Calculated properties

wurtzite GaN alloyed with Lu at 33.3% of the cation sites, (0001) film at 0% biaxial strain, one quasi-random Ga32Lu16N48 cell / r2SCAN+rVV10 / u_avg (wurtzite internal parameter): 0.3874
wurtzite BeO alloyed with Zn at 16.7% of the cation sites, stress-free, one quasi-random Be40Zn8O48 cell / r2SCAN+rVV10 / u_avg (wurtzite internal parameter): 0.3781
wurtzite-type GaN with magnesium substituted on 25% and tungsten on 8.33% of the cation sites, stress-free, one quasi-random Ga32Mg12W4N48 cell / r2SCAN+rVV10 / u_avg (wurtzite internal parameter): 0.3794